Computed values

formula & symmetry & functional & remark & bulk over shear modulus & longitudinal sound speed [km/s] & transverse sound speed [km/s] & mean sound speed [km/s] & Debye temperature [K] & minimum lattice thermal conductivity [W/(m K)] \\
\hline
In$_{2}$PtZr$_{6}$ & P$\bar{6}$2m & r2SCAN & metallic, and in good metals electrons carry most of the heat & 2.05 & 4.67 & 2.54 & 2.83 & 300 & 0.68 \\
CuNi$_{3}$Si$_{6}$ & R$\bar{3}$m & r2SCAN & metallic, and in good metals electrons carry most of the heat & 2.05 & 7.11 & 3.87 & 4.31 & 545 & 1.5 \\
NS$_{5}$Y$_{6}$ & C2/m & r2SCAN & metallic, and in good metals electrons carry most of the heat & 1.61 & 6.15 & 3.59 & 3.98 & 436 & 1.0 \\
O$_{8}$P$_{2}$SiSn & C2/m & r2SCAN & - & 1.60 & 6.66 & 3.89 & 4.31 & 566 & 1.6 \\